Mg3CdPb2O8 (R-3m) / DFT (LDA) / energy of mixing from Cd2PbO4 and Mg2PbO4 in the Fd-3m structure 25.82 meV/atom